Calculated properties

According to WC, a sheet of In2SeS (-1.2% biaxial strain in its plane) has a calculated direct band gap of 1.876 eV.